DFT results

zincblende Si0.5Ge0.5, platinum dopant on a silicon site, ordered phase of the alloy, minimum-energy defect configuration at each q; DFT-HSE06 (remark: the same atoms are lower as another defect; the spin is unsure; not checked against measurements); change in defect formation energy at -1.5% volumetric strain under hydrostatic deformation, charge state 0: 5 meV; change in defect formation energy at +1.5% volumetric strain under hydrostatic deformation, charge state 0: -5 meV; ΔEf at -2% biaxial strain in the (001) plane, lowest-energy defect orientation, q = 0: -334 meV; ΔEf at +2% biaxial strain in the (001) plane, lowest-energy defect orientation, q = 0: -165 meV; ΔE_form (-1% strain, uniaxial stress ∥ [110], q = 0, most stable orientation): -75 meV; ΔE_form (+1% strain, uniaxial stress ∥ [110], q = 0, most stable orientation): -78 meV
H/Si(100)-(2×1) at one H per dimer atom, reaction Ru(PhEt)(Et-chd) → Ru(PhEt)* + Et-chd (Ru(PhEt)(Et-chd) = (1-ethyl-1,4-cyclohexadiene)(ethylbenzene)ruthenium), 10 Pa gas pressure, 1.18 nm² cell; transition-state theory on r2SCAN+rVV10 (remark: this method missed its lab check on sticking probabilities; a lower path may exist; from a constrained structure, not a true saddle; with estimated vibrations); Arrhenius parameter Ea for the rate constant from the adsorbed state at 250 °C: 0.44 eV; log₁₀ of the Arrhenius prefactor for the surface reaction starting from the adsorbed state, in s⁻¹, at 250 °C: 10.5; log10 of the rate constant from the adsorbed state in s⁻¹ at 250 °C: 6.2; log10 of the reaction probability at 250 °C: -7.0
the gas-phase reaction Sr(Me-amd)2 → Sr(Me-amd) + Me-amd, Me-amd: N,N'-dimethylacetamidinato; CCSD(T)//PBE0-D3(BJ) (remark: not checked against measurements; the program warned about an electronic state); bond dissociation energy at 298 K (as an enthalpy): 419.5 kJ mol⁻¹
anti-aligned ZrS2-on-GaSe bilayer in the AbbA AcB registry, registry given bottom first, anions in caps, strained to a shared lattice constant a; optB86b-vdW (remark: not checked against measurements; sensitive to the choice of valence shells); relative stacking energy (AbbA BaC set to zero): 58.41 meV per unit cell; interlayer gap Δz between the interfacial atomic planes: 3.631 angstrom
P42/nmc tetragonal HfO2:N (3.12% of anion sites) with charge-compensating V_O (1.56% of O sites), lattice-matched to the (111) plane of the polar phase at 0% biaxial strain, in its own lowest-energy orientation, Hf32O61N2 supercell; r2SCAN+rVV10 (remark: not checked against measurements; the tetragonal cell is distorted, and is tetragonal only on average); average high-frequency dielectric constant ε∞: 4.83
Mo in Im-3m, #229, fluorine diffusing interstitially; RPBE + harmonic transition-state theory on rescaled r2SCAN geometries and vibrations (remark: not checked against measurements; most of the impurity would be trapped at vacancies, so a measured diffusivity would be lower); log10 diffusivity (m²/s, T = 100 °C): -9.5; log10 diffusivity (m²/s, T = 400 °C): -8.4; log10 diffusivity (m²/s, T = 800 °C): -7.9; Arrhenius activation energy Ea of diffusion at 400 °C: 0.18 eV; log10 of the diffusion pre-exponential factor D0 (m²/s) at 400 °C: -7.0
a-InGaZnO4, O atom (of a hydroxyl; neighbours Zn at 1.93 Å (which has 4 O), Ga at 1.96 Å (6 O); H at 0.992 Å; 0.99 Å from the defect) at interstitial H (charge -1; as a hydroxyl; nearest metals Zn at 2.2 Å, Ga at 2.2 Å, Ga at 2.6 Å, Zn at 2.8 Å and In at 3.1 Å); LAK ΔSCF on r2SCAN geometries (remark: a learned potential made the glass; metals trap two of the electrons, and in HSE06 such forms are almost never as stable as charge +1; includes a lasting rearrangement of the glass; without the cell's charged background, about 0.2 eV higher per unit of positive charge); O 1s XPS binding energy shift vs. the mean over O atoms in the defect-free film: 0.70 eV
NHNH/Ir(111) adsorption system; r2SCAN+rVV10//rev-vdW-DF2 (remark: the same calculation in rev-vdW-DF2 missed its lab check); Ead (negative = bound): -2.40 eV; E_f (vs. NH3(g), H2(g)): 1.18 eV
OH-terminated MgO(111) with a bridging OH density of 13.1 nm⁻², C atom (in C2H5S, which has no bond to the surface; bonded to 3 H and C) of the adsorbed product of the step OH* + EtSH → SEt* + H2O, areal coverage of 1.09 per square nanometer; r2SCAN ΔSCF on r2SCAN+rVV10 geometries (remark: its lab check passed, but had no case like this; the product may have lower forms); C 1s core ionization energy (relative to the vacuum level of the surface with no adsorbate, calibrated using one experimental peak): 288.22 eV
atomic O adsorbed on bare hexagonal La2O3(0001), surface concentration 0.83E14 cm-2; r2SCAN+rVV10; net Bader charge of the adsorbate: -0.71 e; change in vacuum level on adsorption: 0.08 eV; modulus of the adsorbate's Hirshfeld-projected spin magnetic moment: 0.00 Bohr magnetons
gaseous Ru(tBu-dad), name: (1,4-di-tert-butyl-1,4-diazabutadiene)ruthenium; ωB97M-V without VV10//ωB97X-D3(BJ) (remark: a ground state's spin is unsure); total dipole moment: 1.59 D
additional rhodium atom in the amorphous WN matrix, optimized from starting points in the largest free-volume pockets, avg. over sites; DFT-r2SCAN (remark: a learned potential made the glass); net atomic charge of Rh from Bader analysis, saddle point of the easiest hop: -0.06 e; Bader volume of Rh at the saddle point of the lowest-barrier hop: 16.1 Å³; μ(Rh) at the saddle point, lowest-barrier hop: 0.0 Bohr magnetons; distance between Rh and the closest neighboring atom at the saddle point of the lowest-barrier jump: 2.05 angstrom
monoclinic P21/c Hf0.5Zr0.5O2 with uncompensated V_O on 3.12% of the O sites, in-plane cell vectors of the polar phase's (001) plane scaled by 0% biaxial strain, own orientation of lowest energy, one special quasi-random Hf16Zr16O62 cell; r2SCAN+rVV10 (remark: not checked against measurements); calculated bandgap energy (counting any defect levels): 1.21 eV
amorphous Ga2O3, O atom (bonded to 3 Ga; 3.67 Å from the defect) at interstitial H (charge +1; as a hydroxyl; nearest metals Ga at 2.4 Å, Ga at 2.5 Å, Ga at 2.7 Å, Ga at 3.1 Å and Ga at 3.3 Å); DFT-r2SCAN (remark: such values missed their lab check; a learned potential made the glass; includes a lasting rearrangement of the glass); NQCC C_Q for ¹⁷O: -4.43 MHz; quadrupole asymmetry parameter η: 0.84
Ag in Fm-3m, #225, suspended (111)-oriented film, 4.03 nm in thickness,, 17 monolayers; DFT-r2SCAN (remark: this method missed its lab check on elements' work functions); electron work function: 4.36 eV
pristine Pt(111), Mo atom (in C5MoO5; bonded to 5 C, and to 2 Pt of the surface) of the adsorbed product of the step Mo(CO)6 → Mo(CO)5* + CO*, areal coverage of 0.94 per square nanometer; r2SCAN ΔSCF on r2SCAN+rVV10 geometries (remark: not checked against measurements; the program warned about the relaxation's electronic state; the product may have lower forms; less sure for a transition metal in a compound); Mo 3d5/2 core-level shift vs. Mo bonded to 6 C in gaseous molybdenum hexacarbonyl (adsorbate-free surface work function added): -1.39 eV; initial-state part of the Mo 3d5/2 shift (relative to Mo bonded to 6 C in gaseous hexacarbonylmolybdenum, after adding the adsorbate-free surface's work function): 1.25 eV; final-state (screening) part of the Mo 3d5/2 shift (relative to Mo bonded to 6 C in gaseous hexacarbonylmolybdenum, after adding the adsorbate-free surface's work function): -2.64 eV